{"compound": "Co in fcc Ir (at the Σ5 (001) twist GB)", "system": "substituting for Ir, 1.35 solute atoms per nm²", "method": "PBEsol + Landauer transport", "remark": "the same calculation in r2SCAN missed its lab check on pure metals' clean boundaries; what a magnetic solute adds depends strongly on the functional; the functionals differ on the solute's moment; may not be converged", "specific resistance of one spin channel alone (spin up) [fΩ m²]": 1.26, "specific resistance of one spin channel alone (spin down) [fΩ m²]": 1.22}
{"compound": "α-cristobalite SiO2(101) surface with 4.9 single silanol groups per nm²", "system": "O atom (in C9H17N2O3Ti; bonded to O and C; accepting an H bond from O) of the adsorbed product of the step O-Ti(C5H5)(NMe2)2* + O3 → O-Ti(NMe2)2(C5H5O3)* (earlier: TiCp(NMe2)3 binds at O-H and loses NMe2 as HNMe2), coverage 0.61 per nm²", "method": "r²SCAN ΔSCF on r²SCAN+rVV10 geometries", "remark": "its lab check passed, but had no case like this; the product may have lower forms; less sure, as electrons probably drifted into a level that the hole pulls down", "core-level O 1s binding energy (from the vacuum level of the adsorbate-free surface, calibrated to one measured line) [eV]": 539.56, "core-level O 1s binding-energy shift (relative to the substrate's own line) [eV]": 1.59, "final-state (screening) part of the O 1s shift (relative to the substrate's own line) [eV]": -0.68}
{"compound": "O at a subsurface interstitial site of Ru(10-10)", "system": "the most weakly bound atom of an adsorbed layer of 4.3 O atoms/nm² (3 per cell), with the others left on the surface, most stable site up to 2.15 Å deep", "method": "RPBE on rescaled rev-vdW-DF2 geometries", "remark": "the same calculation in rev-vdW-DF2 missed its lab check on pure metals", "energy relative to O on the surface [eV]": 3.39}
{"compound": "IrH(PF3)4(ads) → Ir(PF3)4(ads) + H(ads) on IrAl(110) with mixed Al/Ir termination", "method": "RPBE//rev-vdW-DF2", "remark": "the barrier may be far too high, as the top wasn't joined to the reactant; no saddle, as the path falls straight to the products; further bonds break past the saddle; the reactant is unbound in this method, so this means little", "energy of the proposed path's top above the adsorbed reactant [eV]": 1.12}
{"compound": "amorphous In-Zn oxide (In:Zn = 1:5)", "system": "Zn atom (bonded to 4 O; to 5 O without the defect; 2.47 Å from the defect) at interstitial H (charge -1; as a hydroxyl; nearest metals Zn at 2.3 Å, Zn at 2.3 Å, Zn at 2.5 Å, Zn at 2.5 Å and In at 2.6 Å)", "method": "DFT-r2SCAN", "remark": "such values missed their lab check; a learned potential made the glass; it may ionize in a larger cell; metals trap two of the electrons, and in HSE06 such forms are almost never as stable as charge +1", "quadrupole coupling C_Q of ⁶⁷Zn [MHz]": -24.6, "field-gradient asymmetry η": 0.72}
{"compound": "clean Rh(111)", "system": "Si atom (bonded to 4 Br) of intact adsorbed SiBr4, coverage 1.01 per nm²", "method": "PBEsol ΔSCF on r²SCAN+rVV10 geometries", "remark": "not checked against measurements; at best metastable, as a reacted form is lower", "core-level Si 2p3/2 binding-energy shift (relative to Si bonded to 4 Br in gaseous SiBr4, after adding the adsorbate-free surface's work function) [eV]": -2.16}
{"compound": "Si:Hf0.5Zr0.5O2, monoclinic P21/c, with Si on 3.12% of cation sites and uncompensated V_O on 3.12% of O sites", "system": "stress-free, one quasi-random Zr16Hf15SiO62 cell", "method": "r²SCAN+rVV10", "remark": "not checked against measurements", "energy relative to the polar Pca21 phase [meV per formula unit]": -19.6}
{"compound": "monoclinic zirconium dioxide", "system": "N_O-La_Zr, charge 0, on the O site with 4 Zr at 2.15 to 2.27 Å", "method": "DFT-r2SCAN", "remark": "such values missed their lab check", "initial-state O 1s binding-energy shift from the perfect crystal (one atom 3.2 Å from the defect's centre) [eV]": -0.41, "initial-state O 1s binding-energy shift from the perfect crystal (one atom 3.3 Å from the defect's centre, the lower in value of 2 sorts there) [eV]": -0.11, "initial-state O 1s binding-energy shift from the perfect crystal (one atom 3.3 Å from the defect's centre, the higher in value of 2 sorts there) [eV]": 0.02, "initial-state O 1s binding-energy shift from the perfect crystal (one atom 3.5 Å from the defect's centre) [eV]": -0.12, "initial-state O 1s binding-energy shift from the perfect crystal (one atom 3.6 Å from the defect's centre) [eV]": -0.27}